Within r²SCAN on r²SCAN+rVV10 geometries, a C atom (bonded to 2 F, and to 2 Si of the surface) of intact adsorbed CF2 on bare NiSi(010), in the setting Pnma, whose b is the shortest axis (coverage 0.89 per nm²) (remark: the thin slab distorts; the surface is metastable, as it has a lower form; at best metastable, as a reacted form is lower; a bond of the surface opens) is found to have a Bader atomic charge q(C) in the electronic ground state of 0.07 e, a Bader charge of C with the core hole (hole charge included) of -0.22 e and an adsorbate Bader electron gain in the core-hole state (overstates charge transfer) of 0.67.
interstitial O in amorphous InGaZnO4 (cooled at 3 K/ps) (at a site where it rests at charge 0 as a peroxide ion, with O bonded to Ga at 1.98 Å, In at 2.39 Å, In at 2.48 Å, and O bonded to Zn at 2.09 Å, Zn at 2.12 Å, Ga at 2.13 Å) was studied in DD-PBE0 (remark: a learned potential made the glass; not checked against measurements, and a related check on crystals missed; a single hole may be bound too weakly; one site in one model; includes a lasting rearrangement of the glass), where its U_eff equals -0.95 eV.
the SiSiSi/Ir(211) adsorption system was studied in rev-vdW-DF2 (remark: an adsorbate's atoms are at most weakly bonded to each other), where its q_Bader(ads) equals 2.25 e, its adsorption-induced work function shift Δφ for a surface area of 1.09 nm² per adsorbate equals -0.12 eV and its highest adsorbate normal-mode frequency (harmonic approximation) equals 297 cm^-1.
Within RPBE//rev-vdW-DF2, an adlayer of NH2 on Si-terminated MnP-type RhSi(011) (axes b < a < c) (1.58 nm² cell) (remark: not checked against measurements; lies above a mixture of thinner and denser layers in rev-vdW-DF2) is found to have an E_f per adsorbate at 6.3 nm⁻² (average, referenced to NH3(g) and H2(g)) of -0.20 eV.
Within DD-r²SCAN + one-dimensional multiphonon theory with HSE06 coupling, a H–As defect pair (H_i–As_Si) in alpha-quartz SiO2 in P3221, trigonal (M_tot = 0 μ_B at q = +2, M_tot = 1 μ_B at q = +1) (remark: it has rearranged away from the named sites; one charge is never the lowest (negative U); the pair isn't bound at some charges; one vibration describes it poorly; other routes probably dominate; depends on where the coupling is taken; such values missed their lab check badly, and real capture can be far faster) is found to have a direct multiphonon-emission cross section for conduction-band electron capture at room temperature, q = +2 of 6.5e-22 cm².
Within PBE0-D3(BJ), the gas-phase reaction CH3CH(CH3)CHC(CH3)CH3 → Hdmpd + H2 (Hdmpd: 2,4-dimethyl-1,3-pentadiene) (remark: not checked against measurements) is found to have an enthalpy change for the reaction at 298 K of 126.4 kJ/mol and a reaction entropy at 298 K and 1 bar of 123 J/(mol K).
Within transition-state theory on HSE06-D3(BJ)//r²SCAN+rVV10 with a ωB97M-V cluster correction, the etch step (*Si)SiCl3 + H2O(g) → *SiH + SiCl3(OH)(g) (H2O breaking the last Si-Si back bond) on H/Si(111) at a coverage of one H on every top-layer Si atom (simulation box with 1.15 nm² in-plane area) (remark: r2SCAN+rVV10 missed its lab check on barriers) is found to have a log10 of the reaction rate per free site in s⁻¹ from the gas phase at 1 Torr and 25 °C of -26.4, a log10 of the reaction rate per free site in s⁻¹ from the gas phase at 1 Torr and 250 °C of -14.1, a log10 of the reaction rate per free site in s⁻¹ from the gas phase at 1 Torr and 600 °C of -7.4, a log₁₀ of the surface reaction rate constant k (s⁻¹) from the adsorbed state at 25 °C of -20.7 and a log₁₀ of the surface reaction rate constant k (s⁻¹) from the adsorbed state at 250 °C of -7.5.
HfO2:Y (Pca2₁, 6.25% cation-site substitution, 1.56% of O sites vacant for charge balance) (single-domain (001) epitaxial film at +1% in-plane biaxial strain, single Hf30Y2O63 SQS, 1 ∥ long axis, 3 ∥ polarization defined relative to the fluorite phase) was studied in r²SCAN (remark: not checked against measurements), where its C44 equals 87 GPa, its C55 equals 71 GPa and its C66 equals 110 GPa.
Within ωB97M-V/SMD//B3LYP-D4, the aqueous-phase peracetic acid oxidation of the Si-Ge bond in a SiH2F-GeH3 cluster representing SiGe (3 more waters included explicitly, 1 mol dm⁻³ etchant, oxidation proceeds stepwise) (remark: this method missed its lab check; the change with temperature is unreliable; ωB97M-V's barriers for Ge and SiGe are far above those from measured etch rates) is found to have a ΔG‡(80 °C, largest rise from reactants or any earlier minimum) of 83.3 kJ/mol and a base-10 logarithm of the per-bond Eyring rate in s⁻¹ at 80 °C and an etchant concentration of 1 mol L⁻¹ of 0.6.
the Br-loss channel forming SeOBr⁻ in DEA to gaseous SeOBr2 was studied in ωB97M-V//ωB97X-D3(BJ) (remark: not checked against measurements; a ground state's spin is unsure), where its thermochemical reaction threshold ΔE(0 K) equals -0.74 eV.
Within B3LYP-D4/C-PCM with no outer waters, the [Fe(NH3)(H2O)5]2+ cation in aqueous media (octahedral, S = 2) is found to have a highest ν_harm of 3832 cm^-1.
the surface reaction Ti(CH3C(CH2)CH3)(CH3)Cl2(ads) → Ti(CH3)Cl2(ads) + CH3C(CH2)CH3(ads) on Al-terminated Al3Ti(110) was studied in RPBE//rev-vdW-DF2 (remark: this method puts whole depositions too far uphill), where its Δ_rE for separately adsorbed species equals -0.32 eV.
Within r²SCAN+rVV10, single Ag atom on freestanding pristine graphene (where the atom settles on the sheet) is found to have a Bader charge of Ag of 0.01 e, a μ_Ag (Hirshfeld) of 0.86 μ_B, a total magnetic moment of 1 μ_B and a d_min(Ag–C) of 2.75 Å.
Within rev-vdW-DF2, CoH(PF3) adsorbed on the Si-terminated CoSi2(111) surface (remark: this method missed its lab check) is found to have a reaction energy to form it from solid cobalt and gaseous HF, PH3 and H2 of -3.56 eV.
Within harmonic transition-state theory on optB88-vdW//rev-vdW-DF2, the reaction SiH3I* → SiH2I* + H* on Si-terminated C49-TiSi2(021) (axes a < c < b) (remark: the same calculation in rev-vdW-DF2 missed its lab check on barriers; it probably has a faster way to split; further bonds break past the saddle) is found to have a 200 °C forward rate constant, log10(k/s⁻¹) of 12.1, a 300 °C forward rate constant, log10(k/s⁻¹) of 12.1, a 400 °C forward rate constant, log10(k/s⁻¹) of 12.1, a log₁₀(k_−1/s⁻¹), reverse step, per site with θ = 1 for each reacting adsorbate, T = 300 °C of 3.0 and a log10 of the fraction of gas-phase collisions with the surface that lead to reaction at 300 °C of -1.2.
the gas-phase dipolar dissociation e⁻ + ICl → I⁺ + Cl⁻ + e⁻ was studied in PBE0-D3(BJ)//ωB97X-D3(BJ) (remark: not checked against measurements), where its thermochemical reaction threshold ΔE(0 K) equals 8.97 eV.
Within ωB97M-V/SMD//B3LYP-D4 with 12 explicit outer waters plus a DLPNO-CCSD(T) correction found without them, the reaction of [Ti(OH)4(H2O)2] with HSO4⁻ and H⁺ in water to give [TiO(SO4)(H2O)4] and H2O (ligand, in any protonation state: sulfate) (remark: not checked against measurements, and ωB97M-V/SMD's mean absolute error on binding constants is 1.8 log units) is found to have a base-10 logarithm of the equilibrium constant at 25 °C of 18.3.
Within r²SCAN on r²SCAN+rVV10 geometries, an F atom (bonded to 5 Mg of the surface) of reacted CF2 (split into CO (with O from the slab, on Mg) and 2 × F (on Mg)) on clean MgO(100) surface (at a coverage of 0.71/nm²) (remark: other products may be lower) is found to have a Bader atomic charge q(F) in the electronic ground state of -0.92 e, a Bader charge of F with the core hole (hole charge included) of -0.10 e and an adsorbate Bader electron gain in the core-hole state (overstates charge transfer) of 0.21.
Within B2GP-PLYP-D3(BJ)//ωB97X-D3(BJ), gaseous FeOF (name: fluorooxoiron) (remark: the quartet is spin-contaminated, so the true gap may differ much; a ground state's spin is unsure) is found to have an electronic energy of the S = 3/2 state relative to the S = 5/2 state of 0.49 eV.
Within RPBE ΔSCF on r²SCAN+rVV10 geometries, a Mo atom (in Cl2MoO; bonded to O and 2 Cl, and to 2 Ru of the surface) of the adsorbed product of the step MoO2Cl2 → MoOCl2* + O* on clean (0001) surface of ruthenium (at a coverage of 0.99/nm²) (remark: not checked against measurements; the product may have lower forms; less sure for a transition metal in a compound) is found to have a binding-energy shift ΔE_B of the Mo 3d5/2 level from that of Mo bound to 2 O and 2 Cl in gaseous MoO2Cl2 after addition of the adsorbate-free surface's work function φ of -5.39 eV.
Within optB88-vdW//rev-vdW-DF2, the reaction Mo((CH3)3CN)2(N(CH3)2)2* → Mo((CH3)3CN)2(CH3NCH2)(N(CH3)2)* + H* on Mo(110) precovered with 1.1 (CH3)3CN per nm² (slab area 1.75 × 10⁻¹⁴ cm² per cell) (remark: the same calculation in rev-vdW-DF2 missed its lab check on clean surfaces' barriers; an adsorbed state may be short-lived) is found to have an E_a from the adsorbed reactant of 0.45 eV.
Within LAK on r²SCAN geometries, an O atom (bonded to 3 Ga; 3.39 Å from the defect) at interstitial H (charge -1; as H on metal; nearest metals In at 1.9 Å, In at 1.9 Å, Ga at 2.7 Å, Ga at 2.8 Å and Ga at 3.3 Å) in amorphous InGaO_x (In/Ga = 1/2) (remark: such values missed their lab check; a learned potential made the glass; usually not the lowest form at this charge) is found to have a ¹⁷O quadrupolar coupling constant C_Q of 4.73 MHz.
Within B3LYP-D4/C-PCM, the first intermediate in the aqueous cleavage of the Si-N bond of SiF3-NHSiH3 (a cluster model of silicon nitride) by water (helped by NH3) (3 further explicit waters, etchant at 1 mol/L, associative path; at this point: adduct) is found to have a r(Si–N_leaving) of 1.707 Å, a new-bond length d(Si–O) of 1.872 Å and an angle of the new bond relative to the bond to the leaving group of 92 deg.
An O atom (bonded to 2 In and 2 Ga; 2.92 Å from the defect) at an O vacancy holding one H (charge -1; as H on metal; the missing O was bonded to 2 In and 2 Ga; nearest metals Ga at 1.8 Å, Ga at 2.2 Å, In at 2.3 Å, In at 2.3 Å and Ga at 3.4 Å) in amorphous oxide with a metal composition of In:Ga:Zn = 4:1:1 was studied in HSE06 on r²SCAN geometries (remark: such values missed their lab check; a learned potential made the glass; the structure isn't a minimum in HSE06; it may ionize in a larger cell; metals trap two of the electrons, and in HSE06 such forms are almost never as stable as charge +1), where its ¹⁷O quadrupolar coupling constant C_Q equals 4.31 MHz.
Within PBEsol on rescaled r²SCAN geometries, a free-standing 0.72 nm thick (100) film of NiAl in Pm-3m (5 atomic layers, both faces Al-terminated, with 6.1 F atoms/nm² adsorbed in an ordered layer on the top face, 300 K, current along [011]) (remark: not checked against measurements; for the clean film: a slightly lower magnetic state may exist) is found to have a ballistic conductance normalised by that of the bare film for the same transport direction of 0.662.
Within HISS, a N-on-Al antisite (N_Al) in wurtzite AlN (M_tot = 1 μ_B at q = -1, M_tot = 2 μ_B at q = -2) (remark: from an extrapolated curve; such values missed their lab check) is found to have an E(q = -2, R_eq of q = -1) − E(q = -2, R_eq of q = -2) of 4.67 eV.
Within ωB97M-V/SMD//B3LYP-D4, the first transition state in the aqueous cleavage of the B-N bond of B(OH)2-NHB(NH2)2 (a cluster model of boron nitride) by HF (3 further explicit waters, etchant at 1 mol/L, associative path; at this point: B-F forms) is found to have a bond order (Wiberg) of the B–N linkage to the departing fragment of 0.72, an IAO charge on the central B atom of 0.92 e, a q_IAO(leaving N) of -0.71 e and a Wiberg bond index of the forming B–F bond of 0.11.
Within r²SCAN+rVV10 with PBEsol's Born charges and ε∞, RP-structured Ca2TiO4 (stress-free, space group Pbca, the ideal Ruddlesden-Popper cell's axes a ≤ b, single domain at 0 K and fixed strain) (remark: this method missed its lab check) is found to have a static relative permittivity along the a axis of 73.4, a static ε_r along b of 73.4 and a static permittivity ε_c of 18.1.
The reaction N-H* + Hf(MeCp)2Me2 → N-Hf(MeCp)2Me* + CH4 (Hf(MeCp)2Me2 = dimethylbis(methylcyclopentadienyl)hafnium) at a full inhibitor layer of acetylacetone (enol) (bound by Hacac + NH2* → C5H7O2* + NH3; 3.4 per nm²), less one molecule per cell, on amorphous Si3N4 surface with 4.3 NH2 nm⁻² and 4.3 NH nm⁻² (1.16 nm² of surface per supercell) was studied in HSE06-D3(BJ)//r²SCAN+rVV10 (remark: not checked against measurements; a spectator ligand has slipped on or left its metal; its edge-sharing tetrahedra may be unusually reactive; one patch of a glass that a learned potential made; the slab has a lower form), where its ΔE, separated reactants → adsorbed products equals 1.22 eV.
A Si substitutional (Si_Ge) in diamond-cubic Ge in Fd-3m, cubic (μ_i = μ_i(pure element) for every species) was studied in r²SCAN with HSE06 band edges (remark: an unsure finite-size correction; not checked against measurements), where its formation energy for E_F in the middle of the band gap equals 0.04 eV and its equilibrium charge state for a mid-gap Fermi level equals 0.00 e.
Within r²SCAN+rVV10//rev-vdW-DF2, PF3 on the (111) surface of rhodium precovered with 5.1 phosphorus atoms per nm² (slab area 1.57 × 10⁻¹⁴ cm² per cell) (remark: the same calculation in rev-vdW-DF2 missed its lab check on clean surfaces; the surface itself rearranges; the slab's lower magnetic state isn't used; the clean surface's cell may differ in width) is found to have an adsorption energy difference from the bare surface (positive if weaker) of 0.41 eV.
the scandium adatom on the aluminum/scandium-terminated (211) face of L1_2-ordered Al3Sc (lowest-energy termination, no surface reconstruction) was studied in r²SCAN (remark: not checked against measurements; uses lower magnetic states in which it wasn't relaxed), where its effective formation energy E_f,eff at T = 300 °C, referenced to the stoichiometric bulk equals 1.39 eV.